optB88-vdW//rev-vdW-DF2 gives the dissociation of SiCl2N(C(CH3)(NCH3))(CH3)* into SiClN(C(CH3)(NCH3))(CH3)* and Cl* on Ni/Si-terminated NiSi(111) (remark: the same calculation in rev-vdW-DF2 missed its lab check) a forward barrier Ea,fwd, referenced to the adsorbed reactant of 0.50 eV.

r2SCAN gives a Ga atom (bonded to 5 O; 3.82 Å from the defect) at an O vacancy holding one H (charge +1; as H on metal; the missing O was bonded to 3 In and 1 Zn; nearest metals Zn at 2.0 Å, In at 2.2 Å, In at 2.5 Å, In at 2.5 Å and In at 3.6 Å) in amorphous 3:1:2 indium-gallium-zinc oxide (remark: not checked against measurements; a learned potential made the glass; without the cell's charged background, about 0.2 eV higher per unit of positive charge; with the core hole its sign may differ) a Ga 1s binding energy shift without final-state effects, relative to the Ga average in the defect-free film of -0.15 eV and an initial-state contribution to the Ga 1s binding energy shift, referenced to the same atom with no defect present of 0.18 eV.

ωB97M-V//ωB97X-D3(BJ) gives gaseous GeF2I2 (name: difluorodiiodogermane) a vertical ionisation energy (VIE) of 10.26 eV.

r²SCAN+rVV10 gives Mo(NtBu)2(NMe2)2 adsorbed on dried amorphous SiO2, with strained, exposed Si and 1.4 free OH per nm² (molecular adsorption, coverage 0.34 nm⁻²) (remark: this method missed its lab check; one small patch, and a learned potential made the glass; the surface is metastable, as it has a lower form) an adsorption energy (negative if bound) of -3.35 eV.

PBE0-D3(BJ)//ωB97X-D3(BJ) predicts that electron-impact ion-pair formation from gas-phase SnF(OH)3 giving Sn(OH)3⁺ and F⁻ (remark: not checked against measurements) has a thermodynamic energy threshold E_thr at 0 K of 9.49 eV.

r²SCAN+rVV10 gives hydroxylated anatase TiO2(001), with 4.7 terminal OH per nm², after replacing 1.6 OH per nm² by Cl (surface unit cell of 1.28 nm²) (remark: from a provisional projection) a mean Cl-Ti ICOHP for added Cl bonded to 1 Ti of -4.04 eV and a mean Cl-Ti bond order (ICOBI) for added Cl bonded to 1 Ti of 0.78.

r2SCAN predicts that an O atom (bonded to 1 In and 2 Ga at 1.83 to 2.24 Å) in amorphous 2:3:1 indium-gallium-zinc oxide (defect-free, melt-quenched sample 2) (remark: such values missed their lab check; a learned potential made the glass) has a nuclear quadrupole coupling constant C_Q of ¹⁷O of 5.77 MHz and a η (EFG) of 0.35.

rev-vdW-DF2//r²SCAN+rVV10 gives F2 adsorbed on fluorinated β-Ga2O3(010), with 2.9 terminal F and 8.7 bridging F per nm² (coverage 0.73 per nm², intact) (remark: not checked against measurements; the surface is metastable, as it has a lower form; at best metastable, as a reacted form is lower in r2SCAN+rVV10) an adsorption energy (negative if bound) of -0.26 eV.

r²SCAN+rVV10 predicts that isopropoxodimethylaluminium adsorbed on amorphous Si3N4 surface with 4.3 NH2 nm⁻² and 4.3 NH nm⁻² (1.16 nm² surface unit cell) (remark: one patch of a glass that a learned potential made; the slab has a lower form) has a dipole moment change per cell upon adsorption (positive end outward = positive) of -0.45 e Å, a zero-point energy correction to the adsorption energy of 0.11 eV and an adsorption entropy from harmonic vibrational frequencies at 250 °C and 1 bar of -234 J/(mol K).

PBEsol on HSE06 geometries gives Al on the La site in hexagonal lanthanum oxide (charge -1, spin 1/2, about Cs symmetry, nucleus: La with 7 O at 2.41 to 2.94 Å, with the most spin, mean of 2 alike) (remark: the cell is far too small for this state) a net unpaired spin inside the atomic Voronoi polyhedron of 0.108 electrons.

DD-PBE0 predicts that an H2O impurity (one molecule, intact or as two OH) in underdense amorphous InGaZnO4 (4.75 g/cm³) (at a site beside a void where it rests at charge 0 as two hydroxyls, with O bonded to Zn at 2.01 Å, In at 2.29 Å, In at 2.30 Å, and O bonded to Ga at 1.91 Å, In at 2.35 Å) (remark: a learned potential made the glass; not checked against measurements, and a related check on crystals missed; one site in one model) has a total energy of the two-hydroxyl configuration minus that of the molecular configuration of -0.58 eV.

RPBE//rev-vdW-DF2 gives Ta(CH2)(CH3)2Cl2 surface species on an Al3Ta(110) slab with aluminum termination (remark: the same calculation in rev-vdW-DF2 missed its lab check) a formation energy taking Ta(s), CH4(g), HCl(g) and H2(g) as the reference states of 1.14 eV.